First-principles data

1. ScAl in Pm-3m, #221, suspended 0.6 nm diameter [100]-oriented nanowire, 5 atoms per unit cell, composition Al3Sc2: PBEsol on rescaled r²SCAN geometries (remark: not checked against measurements) excess energy with respect to bulk at 0 K with metallic aluminum as the reference for surplus atoms 1.276 eV per atom, E_excess/A_nominal at 0 K (surplus atoms vs. metallic Al) 1.63 J/m^2
2. silicon, nitrogen at a substitutional site complexed with tin at a substitutional site (N_Si–Sn_Si), total magnetization (μB): 1 for q = 0, 0 for q = -1: HSE06 mass-weighted displacement ΔQ between charge states 0 and -1 2.53 amu^½ Å, ΔR_max between charge states 0 and -1 0.32 Å